DFT results

* tetragonal SrZrO<sub>3</sub> (space group P4/mbm, No. 127): r²SCAN+rVV10 (remark: doubtful: it includes the strain energy of another functional's geometry) total energy with respect to the Pnma structure 17.15 meV per atom
* hexagonal BaI<sub>2</sub> (space group P-62m, No. 189): PBE+D3(BJ) total energy with respect to the Pnma structure 1.62 meV per atom
* PtSi (space group P63/mmc): SCAN (remark: doubtful: it includes the strain energy of another functional's geometry) total energy with respect to the Pnma structure 71.22 meV per atom
* cubic CaH<sub>2</sub> (space group Fm-3m, No. 225): PET-MAD-S 1.6 (machine-learned potential) total energy with respect to the Pnma structure -1.68 meV per atom
* GeS (space group Cmcm): rev-vdW-DF2 total energy with respect to the Pnma structure 39.99 meV per atom
* NaCl-type SnS: CHGNet 0.3.0 (machine-learned potential) total energy with respect to the Pnma structure -0.80 meV per atom
* hexagonal NiSi (space group P6<sub>3</sub>/mmc, No. 194): LAK (remark: doubtful: it includes the strain energy of another functional's geometry) total energy with respect to the Pnma structure 480.9 meV per atom
* tetragonal NaSbO<sub>3</sub> (space group P4/mbm, No. 127): GGA-PBEsol total energy with respect to the Pnma structure 30.11 meV per atom